1. Na2InO2F (P-3m1), temperature: 300: DFT (r2SCAN) r2SCAN Boltzmann-transport lattice thermal conductivity κ_l along the best-conducting direction at 300 K 11.25 W m-1 K-1, lowest directional κ_L at 300 K (r2SCAN) 3.50 W m-1 K-1, r2SCAN anisotropy ratio (max/min) of the lattice thermal conductivity κ_L at 300 K 3.2, isotopically pure average lattice thermal conductivity at 300 K (r2SCAN, BTE) 8.67 W m-1 K-1, average frequency-normalised phonon linewidth at 300 K (Boltzmann transport, r2SCAN) 2.5 %, phonon mean free path at 50% cumulative lattice thermal conductivity at 300 K (BTE, r2SCAN) 19.1 nm
2. Y2BiSc3O9 (P6_3cm), temperature: 300: DFT (r2SCAN) r2SCAN Boltzmann-transport lattice thermal conductivity κ_l along the best-conducting direction at 300 K 5.90 W m-1 K-1, isotopically pure average lattice thermal conductivity at 300 K (r2SCAN, BTE) 5.68 W m-1 K-1, τ_4ph⁻¹/τ_tot⁻¹ for heat-carrying modes (r2SCAN-BTE, T = 300 K) 6 %, phonon mean free path at 50% cumulative lattice thermal conductivity at 300 K (BTE, r2SCAN) 81.6 nm